DFT results

According to LAK ΔSCF on r²SCAN geometries, a Ga atom (neighbours O at 1.80, 1.86 and 1.88 Å; H at 1.65 Å; nearest metal Zn at 2.99 Å; 1.65 Å from the defect) at an O vacancy holding one H (charge +1; as H on metal; the missing O was bonded to 2 Ga and 1 Zn; nearest metals Ga at 1.7 Å, Ga at 1.8 Å, Zn at 3.4 Å, Ga at 3.9 Å and In at 3.9 Å) in reduced-density amorphous InGaZnO4 (ρ = 5.24 g cm⁻³) (remark: not checked against measurements; a learned potential made the glass; without the cell's charged background, about 0.2 eV higher per unit of positive charge) has a gallium 2p core-level binding energy minus its mean value in the film without defects of 0.18 eV.
At the HSE06 ΔSCF on r²SCAN geometries level, P on O's site in beta-Ga2O3 (space group C2/m) (charge -1, on the O site with 3 Ga at 1.84 to 1.94 Å, atom: Ga with 3 O at 1.85 to 1.88 Å and 1 P at 2.19 Å, 2.2 Å from the defect) (remark: such values missed their lab check, which had only other elements) shows a Ga 2p XPS chemical shift vs. the equivalent site in the defect-free crystal of -0.78 eV and a Ga 2p core-level binding energy shift relative to the average over Ga sites in the perfect crystal of -0.74 eV.